First-principles data

| crystal | space group | system | functional | calculated band gap in LDA [eV] |
|---|---|---|---|---|
| HfNiAs | No. 160 | compare: structure | LDA | 0.00 |
| FeCo2Si3 | No. 65 | compare: mixture | LDA | 0.00 |
| Ta3WSe8 | No. 8 | compare: mixture | LDA | 0.00 |
| Ca5YGe3 | No. 44 | compare: mixture | LDA | 0.00 |